r²SCAN predicts that the (11-1) surface of GaGeO3 (C2/c) has a surface energy per unit area of 0.20 J m-2.

r²SCAN predicts that Mg3HfCu8 (R3m) has a formation energy per atom of -0.14 eV/atom.

r2SCAN+rVV10 gives LiZr2(PO4)3 (P21/c) a shear elastic modulus of 45 GPa and a Young's modulus E of 112 GPa.

the study of adsorption in HSE06+D4 (starting from r2SCAN's structures) gives a (110)-oriented cubic Zr2MoPd surface (Fm-3m) an energy of adsorption of CO from the D4-corrected HSE06 hybrid functional of -2.869 eV.

r2SCAN+rVV10 predicts that a (201)-oriented orthorhombic Sb2TeS2 surface (Pnma) has a surface energy per unit area of 0.22 J m-2.

r²SCAN gives monoclinic Pd5Sn7 (C2) a bulk modulus B of 93 GPa.

PBEsol predicts that interstitial H in Zr6C3O2 (C2/m) has a binding energy (BE) of one additional H atom of 0.65 eV, an excess volume of the cell with one added H atom over the pristine cell of -0.5 Å^3 and a ΔM_tot of the cell on adding one H atom of 0.00 μ_B.

r²SCAN gives DyPtAs (P63/mmc) a cell volume per atom of 20.0 A^3/atom.

Experiment gives Zr3Al (Pm-3m) a Young's modulus of 135 GPa (L1_2). r²SCAN predicts that Zr3Al (Pm-3m) has a shear elastic modulus of 59 GPa and a Young's modulus E of 149 GPa.

r2SCAN+rVV10 predicts that monoclinic BiBO3 (P21/c) has a bulk modulus B of 71 GPa.

r2SCAN+U predicts that Rb2Zn2Mo3O12 (P21/c) has a shear elastic modulus of 18 GPa and a Young's modulus E of 47 GPa.

r2SCAN+rVV10 predicts that the (100) surface of BaAg2SiS4 (I222) (remark: perhaps lowered by a distortion) has a surface energy per unit area of 0.52 J m-2.